First-principles data

Formula, Space group, Method, Reflectance (450 nm) [%], Reflectance (550 nm) [%], Reflectance (633 nm) [%], Reflectance (650 nm) [%]
tetragonal Co₃MnTi₄, P4/mmm, r²SCAN, 56, 53, 53, 53
rhombohedral AuCNb₂, R-3m, r²SCAN, 49, 49, 49, 51
orthorhombic Ag₃Ca, Pmmn, r²SCAN, 73, 82, 84, 85
tetragonal BiPd₉Zn₂, P4/mmm, r²SCAN, 64, 65, 65, 66